Computed values

RPBE//rev-vdW-DF2 run on an adlayer of dmbd on Ru(0001), 1.59 nm² cell, dmbd: 2,3-dimethylbutadiene (remark: not checked against measurements; a forced packing, past saturation; lies above a mixture of thinner and denser layers in rev-vdW-DF2) finished: mean adsorption energy per adsorbate at 3.1 per nm² (negative values mean binding) = 0.38 eV